Simulation summary

- rhombohedral HgMgNa2F6 (R3, No. 146), R3 ordered phase, 77% dissimilar pairs: vdW-DF (remark: doubtful: it includes the strain energy of another functional's geometry) configurational energy relative to the ordered R3 structure containing 100% unlike pairs 0.866 meV per atom
- NaLu2NbO6 (R3), R3 order with 25% unlike pairs: GGA-PBEsol configurational energy relative to the ordered R3 structure containing 100% unlike pairs 13.69 meV per atom
- rhombohedral BiSc2LiO6 (R3, No. 146), R3 ordered phase, 25% dissimilar pairs: MACE-MPA-0 (machine-learned potential) configurational energy relative to the ordered R3 structure containing 100% unlike pairs -6.329 meV per atom
- rhombohedral GaNiSi2O6 (R3, No. 146), R3 ordered phase, 23% dissimilar pairs: vdW-DF2 (remark: doubtful: it includes the strain energy of another functional's geometry) configurational energy relative to the ordered R3 structure containing 100% unlike pairs -80.25 meV per atom
- Na2ScInCl6 (R3), R3 order with 25% unlike pairs: HSE (remark: doubtful: it includes the strain energy of another functional's geometry) configurational energy relative to the ordered R3 structure containing 100% unlike pairs 0.912 meV per atom
- rhombohedral FeRuMg2O6 (R3, No. 146), R3 ordered phase, 23% dissimilar pairs: r²SCAN (remark: doubtful: the cells may be in different spin or electronic states, so their differences needn't come from the stated change) configurational energy relative to the ordered R3 structure containing 100% unlike pairs -87.38 meV per atom
- rhombohedral Cr2MnGeS6 (R3, No. 146), R3 ordered phase, 75% dissimilar pairs: r2SCAN-L (remark: doubtful: it includes the strain energy of another functional's geometry) configurational energy relative to the ordered R3 structure containing 100% unlike pairs -9.561 meV per atom
- PdCo2RhO6 (R3), R3 order with 25% unlike pairs: GGA-PBEsol (remark: doubtful) configurational energy relative to the ordered R3 structure containing 100% unlike pairs -4.689 meV per atom
- rhombohedral Ta2LiNaO6 (R3, No. 146), R3 ordered phase, 50% dissimilar pairs: SG4 configurational energy relative to the ordered R3 structure containing 100% unlike pairs 143.2 meV per atom
- rhombohedral BiLaMg2O6 (R3, No. 146), R3 ordered phase, 25% dissimilar pairs: RPA@r2SCAN configurational energy relative to the ordered R3 structure containing 100% unlike pairs 34.13 meV per atom
- Mg2YAsO6 (R3), R3 order with 23% unlike pairs: MACE-MPA-0 (machine-learned potential) configurational energy relative to the ordered R3 structure containing 100% unlike pairs 5.948 meV per atom